Q: What does transition-state theory on RPBE//r2SCAN+rVV10 give for the etch step (*O)3Si(NH2) + HF(g) + H2O(g) → (*O)3SiF + H2O(g) + NH3(g) (HF replacing NH2, with H2O as the proton's relay) on α-cristobalite SiO2(101) surface with 4.9 NH2 groups per nm² (1.63 nm² cell) (remark: r2SCAN+rVV10 missed its lab check on barriers; the surface is metastable, as it has a lower form; this method's largest rise lies between other states)?
A: The log10 of the rate constant in s⁻¹ for reaction from the adsorbed state at 25 °C is -1.6, the log10 of the rate constant in s⁻¹ for reaction from the adsorbed state at 250 °C is 4.2 and the log10 of the rate constant in s⁻¹ for reaction from the adsorbed state at 600 °C is 7.2.

Task: estimate the transition-state theory on HSE06-D3(BJ)//r2SCAN+rVV10 result for the reaction In(CH3)3(g) → In(CH3)2* + CH3* (dissociative adsorption) at two bonded surface atoms (bare Ge and bare Ge) on otherwise hydrogen-terminated Ge(110) surface (1.36 nm² cell) (remark: r2SCAN+rVV10 missed its lab check on barriers).
Answer: log10 of the rate constant in s⁻¹ from the adsorbed state at 300 °C 11.0, log10 of the rate constant in s⁻¹ from the adsorbed state at 400 °C 11.2 and log10 of the rate constant in s⁻¹ from the adsorbed state at 500 °C 11.2